Calculated properties

Compound  Space group  System  Theory  Result
TiCoCuAl  Pmmm  -  PBEsol  lowest optical phonon at the zone centre (negative if imaginary) 92.96 cm⁻¹; electron-phonon coupling constant λ 0.498; electrons' mean free path at 300 K 3.655 nm
Sc3Ir2In3  P-62m  -  PBEsol  lowest optical phonon at the zone centre (negative if imaginary) 79.26 cm⁻¹; resistivity from phonons at 300 K (in the basal plane) 30.06 μΩ cm; resistivity from phonons at 300 K (along c) 17.16 μΩ cm; electron-phonon coupling constant λ 0.437; electrons' mean free path at 300 K 5.692 nm
3R graphite (carbon)  -  -2.4% equibiaxial strain in (0001)  r2SCAN+rVV10  lowest optical phonon at the zone centre (negative if imaginary) 871.2 cm⁻¹
ZnSc2GeN4  Pm  -  PBEsol  lowest optical phonon at the zone centre (negative if imaginary) 114.3 cm⁻¹